Calculated properties

1. beta-cristobalite SiO2 (I-42d), +4.5% biaxial strain in the (100) plane, other dimensions held: OFR2 strain energy per atom 18.73 meV/atom, ⟨σ_∥⟩ (tension positive) 4.794 GPa